Task: estimate the r²SCAN result for Cd2SnS4 (I-42m).
Answer: mean atomic volume 26.8 Å³/atom

Q: What does r²SCAN give for monoclinic Cu<sub>4</sub>In<sub>2</sub>SnSb (Pm)?
A: The mean atomic volume is 18.0 Å³/atom.

Q: What does MS-PBEl give for monoclinic SrCaPd<sub>2</sub>Ga<sub>4</sub>Si<sub>2</sub> (C2) (remark: doubtful: this method may have relaxed the cell to another structure than the given one)?
A: The mean atomic volume is 19.1 Å³/atom.

Task: estimate the r²SCAN result for cubic TiTaWAl (F-43m).
Answer: mean atomic volume 16.4 Å³/atom